Calculated properties

With WC, we obtain for Ti2LaKO6 in #123 (remark: doubtful) an electron effective mass of 0.60 electron masses.
Calculations on ordered Mg0.5Zn0.5S0.25Te0.75 in #6 with DFT (PBE) yield an electron effective mass of 0.15 electron masses.
With DFT (PBEsol), we obtain for Ga3AlPAs3 in Cm (+2.4% biaxial strain in the (010) plane) an electron effective mass of 0.05 electron masses.
Calculations on CsBa2PI2 in P-6m2 with DFT (LDA) yield an electron effective mass of 0.38 electron masses.
With BLYP, we obtain for Ti2MgBaO6 in #25 (remark: doubtful) an electron effective mass of 1.03 electron masses.
Calculations on ZnCaCd2Mg2O6 in #8 with DFT (PBEsol) yield an electron effective mass of 0.25 electron masses.
Calculations on ordered AlSe0.75S0.25 in #156 (+3% biaxial strain parallel to (0001), zero out-of-plane strain) with revPBE+D3(BJ) yield an electron effective mass of 0.69 electron masses.
With rev-vdW-DF2, we obtain for a sheet of SnSSe (+0.75% uniaxial strain in its plane, at right angles to a shortest lattice vector) an electron effective mass of 0.35 electron masses.